* GaN, Sc_Ga–Cd_Ga, charge 0, spin 1/2, about Cs symmetry, nucleus: Ga with 4 N at 1.93 to 1.95 Å, 1.95 Å from the atom with the most spin: r²SCAN on HSE06 geometries (remark: the isotropic part lacks core polarization; in a test radical the isotropic part was over 25% off the all-electron value) ⁶⁹Ga isotropic hyperfine coupling -76.3 MHz, anisotropic part (A∥ − a_iso)/2 of the ⁶⁹Ga hyperfine interaction 1.46 MHz